Calculated properties

Al2ScCd (I4/mmm)
functional: LAK
remark: doubtful: it includes the strain energy of another functional's geometry
ΔEf: -0.26 eV/atom